Simulation summary

compound  space group  functional  result
CaNi₃(P₂O₇)₂  P2₁/c  r2SCAN+U  gap slope with pressure 15.7 meV/GPa; calculated gap slope with log volume -1.71 eV; calculated least direct gap slope with log volume -1.44 eV; log moment slope with log volume 0.00; hydrostatic bulk modulus 109 GPa
Y₃O₄Br  Cmcm  r²SCAN  gap slope with pressure 28.7 meV/GPa; calculated gap slope with log volume -3.21 eV; calculated least direct gap slope with log volume -3.21 eV; hydrostatic bulk modulus 112 GPa
C₆H₁₅AgF₆N₃P  P-1  r2SCAN+rVV10  gap slope with pressure 35.2 meV/GPa; calculated gap slope with log volume -0.65 eV; calculated least direct gap slope with log volume -0.65 eV; hydrostatic bulk modulus 18.4 GPa
perovskite barium hafnium sulfide  -  r²SCAN  gap slope with pressure -48.0 meV/GPa; calculated gap slope with log volume 2.58 eV; calculated least direct gap slope with log volume 2.58 eV; hydrostatic bulk modulus 53.8 GPa
Bi3O5  P-1  r²SCAN  gap slope with pressure 23.9 meV/GPa; calculated gap slope with log volume -1.59 eV; hydrostatic bulk modulus 66.6 GPa
Y2FeAlO6  P21/c  r2SCAN+U  gap slope with pressure -0.3 meV/GPa; calculated gap slope with log volume 0.06 eV; calculated least direct gap slope with log volume 0.06 eV; log moment slope with log volume 0.03; hydrostatic bulk modulus 203 GPa
CsSn₂Cl₅  I4/mcm  r2SCAN+rVV10  gap slope with pressure -76.5 meV/GPa; calculated gap slope with log volume 1.17 eV; calculated least direct gap slope with log volume 0.77 eV; hydrostatic bulk modulus 15.3 GPa
Ba₈Ge₂Si  C2/m  r²SCAN  gap slope with pressure -28.2 meV/GPa; calculated gap slope with log volume 0.46 eV; calculated least direct gap slope with log volume 0.17 eV; log moment slope with log volume 0.51; hydrostatic bulk modulus 16.4 GPa